DFT results

Mg3Zr2TiPd6 in Immm by HISS (remark: doubtful: it includes the strain energy of another functional's geometry) → formation energy referenced to the Fm-3m phases of MgZrPd2 and MgTiPd2 2.164 meV per atom